DFT results

According to GFN1-xTB (tight binding), rhombohedral SnGe [R3m] (biaxially strained by +0.5% in the (0001) plane) has an elastic strain energy of 0.458 meV per atom and a mean in-plane stress σ_∥ (positive = tensile) of 0.401 GPa. According to PET-OMat-S (machine-learned potential), monoclinic TiNb2TaC4 [P2/m] (biaxially strained by +2.4% in the (100) plane) has an elastic strain energy of 19.82 meV per atom and a mean in-plane stress σ_∥ (positive = tensile) of 11.81 GPa. According to PET-OMat-S (machine-learned potential), trigonal TaSi5C6 [P3m1] (biaxially strained by -1.6% in the (11-20) plane) has an elastic strain energy of 8.905 meV per atom and a mean in-plane stress σ_∥ (positive = tensile) of -8.137 GPa. According to CHGNet 0.3.0 (machine-learned potential), rhombohedral MgFeO3 [R-3] (biaxially strained by +1.5% in the (0001) plane) has an elastic strain energy of 2.640 meV per atom and a mean in-plane stress σ_∥ (positive = tensile) of 2.680 GPa.